First-principles data

RbCuZnS2 in No. 67 by rSCAN => calculated energy band gap 2.48 eV
Ta2PdSe6 in C2/m, neutral Ta-on-Pd antisite, 45-atom cell, from the pure elements by r2SCAN-L (remark: doubtful: it includes the strain energy of another functional's geometry) => defect formation enthalpy ΔHf 0.72 eV